First-principles data

With HSE06, we obtain for the In<sub>3</sub>NP<sub>2</sub>(110) surface (Cmc2<sub>1</sub>) (thickness t = 11.5 Å) a calculated band gap of 1.46 eV.